With r2SCAN+U, we obtain for CrO8P2Sn [P2_1/m, #11] a hull distance of 95 meV/atom, a ρ_calc of 4.04 g/cm3 and an E_form (SOC) of -2.254 eV per atom.